monoclinic Pt-Ni compound Pt5Ni7 (C2/m), point defect Pd_Ni (site 2 of 3), 1 in every 21 substituted by GGA-PBEsol -> density of states within about 0.4 eV of the Fermi level 1.486 states/eV per atom, spin polarisation near the Fermi level -44.92 %, net spin moment of the cell 18.36 μB, largest spin moment on one atom 0.802 μB
orthorhombic cobalt tungsten silicide Co2WSi2 (Fmmm) by BEEF-vdW -> density of states within about 0.4 eV of the Fermi level 0.755 states/eV per atom
hexagonal As1 N2 P1 V4 (P-6m2), point defect Cl_N, 1 in every 8 substituted by GGA-PBEsol -> density of states within about 0.4 eV of the Fermi level 0.675 states/eV per atom
tetragonal lanthanum ruthenium gallium boride LaRu2Ga2B (P4/mmm), neutral point defect V_Ga, 24-site supercell by GGA-PBEsol -> density of states within about 0.4 eV of the Fermi level 0.469 states/eV per atom
orthorhombic titanium ruthenium silicide TiRuSi (Pnma), neutral point defect Ti_Si, 24-site supercell by r2SCAN meta-GGA (remark: doubtful: the average over energy may be far from the value at the Fermi level itself, and can even change the other way) -> density of states within about 0.4 eV of the Fermi level 0.545 states/eV per atom
ScHfAg4 (P4/mmm) by DFT-LDA -> density of states within about 0.4 eV of the Fermi level 0.432 states/eV per atom
CaLaGeSn (C2) by AM05 -> density of states within about 0.4 eV of the Fermi level 0.615 states/eV per atom
trigonal zirconium titanium nitride ZrTi2N3 (P-3m1), point defect P_N (site 4 of 4), 1 in every 24 substituted by vdW-DF2 -> density of states within about 0.4 eV of the Fermi level 0.420 states/eV per atom
triclinic Pt1 S1 Se1 Te2 Ti1 (P1) by rev-vdW-DF2 (remark: doubtful: it relaxed to a cell whose proportions differ from the given one's by over 8%) -> density of states within about 0.4 eV of the Fermi level 0.299 states/eV per atom, energy of mixing from TiPtSe2Te2 and TiPtS2Te2 in the Cm structure -0.482 meV/atom
rhombohedral Pt-Ag-Sn compound Pt2AgSn4 (R-3m) by HSE06 hybrid DFT -> density of states within about 0.4 eV of the Fermi level 0.304 states/eV per atom
triclinic C1 Si7 Sn8 (P1), neutral point defect V_Sn (site 2 of 8), 32-site supercell by r2SCAN meta-GGA -> density of states within about 0.4 eV of the Fermi level 0.230 states/eV per atom
rhombohedral silver indium selenide AgInSe2 (R-3m), point defect Ge_Ag, 1 in every 7 substituted by GGA-PBEsol -> density of states within about 0.4 eV of the Fermi level 0.211 states/eV per atom
tetragonal ordered Ba0.5Sr1.5Zn (P4mm), point defect K_Sr (13-fold site), 1 in every 12 substituted by r2SCAN meta-GGA -> density of states within about 0.4 eV of the Fermi level 0.893 states/eV per atom
tetragonal Co-Zn compound Co3Zn (P4/mmm), neutral point defect V_Co (next to 8 Co and 4 Zn), 32-site supercell by r2SCAN meta-GGA -> density of states within about 0.4 eV of the Fermi level 0.608 states/eV per atom, spin polarisation near the Fermi level -55.29 %, net spin moment of the cell 40.07 μB, largest spin moment on one atom 1.959 μB
orthorhombic Al1 Au1 Ga1 Mn1 Rh2 Ti2 (I2_12_12_1) by r2SCAN meta-GGA -> density of states within about 0.4 eV of the Fermi level 0.380 states/eV per atom, energy of mixing from Ti2MnRh2AuGa2 and Ti2MnRh2AuAl2 in the P-4m2 structure -0.674 meV/atom
tetragonal Ca1 N1 Rh1 Si1 (P4/nmm), neutral point defect N_Si, 32-site supercell by optPBE-vdW -> density of states within about 0.4 eV of the Fermi level 0.183 states/eV per atom
Rh2AgZn3 (Cmmm) by vdW-DF3-opt1 -> density of states within about 0.4 eV of the Fermi level 0.240 states/eV per atom
IrZnGa4 (I4/mcm) by HSEsol+SOC -> density of states within about 0.4 eV of the Fermi level 0.348 states/eV per atom
tetragonal Sc-Au-Zn compound ScAu4Zn3 (P4/mmm) by HISS -> density of states within about 0.4 eV of the Fermi level 0.279 states/eV per atom
CaCu2Al (P63/mmc), neutral Cu vacancy, 32-atom cell by HISS -> density of states within about 0.4 eV of the Fermi level 0.376 states/eV per atom
hexagonal zirconium iron antimonide Zr6FeSb2 (P-62m), point defect Ti_Zr (13-fold site), x_Ti = 8.33% by DFT-LDA -> density of states within about 0.4 eV of the Fermi level 0.998 states/eV per atom
PdNi2Si4 (R-3m), Ga substituting for Si (9-fold site), 1 in 16 by HSE12 -> density of states within about 0.4 eV of the Fermi level 0.205 states/eV per atom
trigonal Ti-Al compound TiAl (P3m1), point defect Hf_Ti (site 1 of 5), 1 in every 20 substituted by rev-vdW-DF2 -> density of states within about 0.4 eV of the Fermi level 0.879 states/eV per atom
hexagonal C1 Hf1 Nb1 S1 (P-6m2), point defect Ta_Nb, 1 in every 8 substituted by r2SCAN+SOC -> density of states within about 0.4 eV of the Fermi level 0.330 states/eV per atom